Simulation summary

We ran HSE03+SOC on tetragonal Al5Y4La (110) in P4/mmm, No. 123 (10.2 Å film) and found that its density of states within about 0.2 eV of the Fermi level is 0.417 states/eV per atom.
When tetragonal AlGa2MgCa in I-4m2, No. 119 is calculated with MS0, the density of states within about 0.2 eV of the Fermi level is 0.234 states/eV per atom.
We ran r2SCAN+rVV10 on trigonal Al3Pt2 (11-20) in P-3m1, No. 164 (8.4 Å film) and found that its density of states within about 0.2 eV of the Fermi level is 0.259 states/eV per atom.
We ran HSE06 on the (110) surface of Sc2ZnGa in Fm-3m (9.3 Å film) and found that its density of states within about 0.2 eV of the Fermi level is 0.602 states/eV per atom.
When the (110) surface of RhPd4Ni4 in I4/mmm (5.6 Å film) is calculated with r2SCAN, the density of states within about 0.2 eV of the Fermi level is 1.037 states/eV per atom, the spin polarisation near the Fermi level is -72.95 % and the largest spin moment on one atom is 1.030 μB.
When the (100) surface of RhPtGe2 in Pmn21 (9.1 Å film) is calculated with r2SCAN, the density of states within about 0.2 eV of the Fermi level is 0.454 states/eV per atom.
When α-IrV (100) (11.5 Å film) is calculated with MS1, the density of states within about 0.2 eV of the Fermi level is 1.016 states/eV per atom.
When tetragonal CuAg in P4/nmm, No. 129 is calculated with PBEsol, the density of states within about 0.2 eV of the Fermi level is 0.296 states/eV per atom.
We ran HSE03 on orthorhombic AlGa2Hf2 (100) in Fdd2, No. 43 (4.7 Å film) and found that its density of states within about 0.2 eV of the Fermi level is 0.520 states/eV per atom.
When tetragonal Ir8Mg (110) in I4/mmm, No. 139 (11.5 Å film) is calculated with HSEsol, the density of states within about 0.2 eV of the Fermi level is 0.773 states/eV per atom.
When the (10-10) surface of ScHf2Rh4Zn in R-3m (5.2 Å film) is calculated with HSE06 (remark: doubtful), the density of states within about 0.2 eV of the Fermi level is 0.435 states/eV per atom.
We ran HSE06 on orthorhombic PdMn2Sc3Ge3 (010) in Amm2, No. 38 (22.5 Å film) (remark: not the ground state) and found that its density of states within about 0.2 eV of the Fermi level is 0.298 states/eV per atom, its spin polarisation near the Fermi level is 17.89 % and its largest spin moment on one atom is 4.130 μB.
When tetragonal MnCoCaGe2 (100) in I-4m2, No. 119 (3.9 Å film) is calculated with PBEsol, the density of states within about 0.2 eV of the Fermi level is 0.727 states/eV per atom, the spin polarisation near the Fermi level is -11.52 % and the largest spin moment on one atom is 3.267 μB.
We ran HSE06 on orthorhombic In2IrBa (110) in Cmcm, No. 63 (12.3 Å film) (remark: doubtful) and found that its density of states within about 0.2 eV of the Fermi level is 0.595 states/eV per atom.
When a (100)-oriented slab of MoW2Nb2Ta (about 10 Å thick (on the ordered crystal's own axes), with Ti for the outermost Mo) is calculated with HSE06, the density of states within about 0.2 eV of the Fermi level is 0.892 states/eV per atom.
We ran r2SCAN+D3(BJ) on tetragonal AlPt2MgCa (100) in I-4m2, No. 119 (8.2 Å film) (remark: doubtful) and found that its density of states within about 0.2 eV of the Fermi level is 0.336 states/eV per atom.
When tetragonal NiLaBN in P4/nmm, No. 129 is calculated with WC, the density of states within about 0.2 eV of the Fermi level is 0.424 states/eV per atom.
We ran PBEsol on the (100) surface of TiRhSi in Pnma (6.2 Å film) and found that its density of states within about 0.2 eV of the Fermi level is 0.717 states/eV per atom.
When rhombohedral Cu2NiSr (11-20) in R3m, No. 160 (4.1 Å film) is calculated with PBEsol, the density of states within about 0.2 eV of the Fermi level is 0.558 states/eV per atom.
When orthorhombic WTaN2 (110) in Cmc2_1, No. 36 (12.2 Å film) is calculated with HSE06, the density of states within about 0.2 eV of the Fermi level is 0.263 states/eV per atom.
When monoclinic ZrY5Sb6 (010) in C2/m, No. 12 (12.8 Å film) is calculated with r2SCAN, the density of states within about 0.2 eV of the Fermi level is 0.306 states/eV per atom.
When monoclinic Zn2Pd3Pt2 (100) in C2/m, No. 12 (13.1 Å film) is calculated with r2SCAN, the density of states within about 0.2 eV of the Fermi level is 0.742 states/eV per atom.
We ran vdW-DF2 on tetragonal NbTaVC3 (110) in I4mm, No. 107 (8.7 Å film) and found that its density of states within about 0.2 eV of the Fermi level is 0.499 states/eV per atom.
When tetragonal Sc4AsS3 (100) in I4/mmm, No. 139 (10.4 Å film) is calculated with WC, the density of states within about 0.2 eV of the Fermi level is 0.586 states/eV per atom.